Calculated properties

1. Li2Lu3Ge3 (Cmcm): r²SCAN EFG Vzz (Li) -0.05 ×10²¹ V/m², Li quadrupolar asymmetry parameter ηQ 0.87, modulus of the lithium nuclear quadrupole coupling e²Qq/h 0.047 MHz, highest-frequency Li NQR line 0.026 MHz
2. TlMgNpCl6 (P-31c): r²SCAN+rVV10 calculated band-gap energy 1.98 eV
3. CaMgAl (Amm2): r²SCAN number of 3p electrons per aluminum atom in filled states 3.1, occupied Al 3p band center relative to the Fermi level -2.17 eV
4. FrCuS3 (C2/c): r²SCAN+rVV10 valence-band hole effective mass at an angle of 6° to c 0.76 m₀, hole effective mass mh* at 6° from the (100) normal 1.1 m₀, hole effective mass along b 5.2 m₀
5. BaTiTeO6 (P-31c): r²SCAN electron mass m* in the basal (ab) plane 0.80 m₀
6. Hg2CdSeS2 (Cmc21): r²SCAN+rVV10 shear modulus 13.6 GPa, Young modulus 37.9 GPa, Poisson's ratio 0.39, mass density 6.86 g/cm3, bulk modulus under hydrostatic loading 58.7 GPa, universal anisotropy factor AU 0.24
7. FrCeSe2 (R-3m): r²SCAN+rVV10 energy above hull (E_hull) 0.0 meV per atom, mass density 6.04 g/cm3, SOC-corrected formation energy -1.981 eV/atom
8. Cs4YF7 (C2/m): r²SCAN mean atomic volume 25.7 Å³/atom
9. C28H36N12 (P-1): r²SCAN+rVV10 energy above hull (E_hull) 267 meV per atom, cohesive energy (E_coh) 4.67 eV/atom, mass density 1.34 g/cm3
10. C22H24N4O4Zn (P-1): r²SCAN+rVV10 [110] hole mass 3.3 m₀, hole mass mh at 21 degrees from [1−11] 10 m₀
11. K3TiBr7 (Cm): r²SCAN+rVV10 electron DOS effective mass 6.4 m₀, effective density of states in the conduction band at 300 K 4.1e+20 per cm³, energy separation between the two lowest conduction bands 0.00 eV, mh* 1.6 m₀, effective hole mass for density of states calculations 7.5 m₀, effective density of states in the valence band at 300 K 5.2e+20 per cm³
12. VCrNi14 (P4/mmm): r²SCAN V magnetic moment -0.88 μ_B, Cr magnetic moment 2.40 μ_B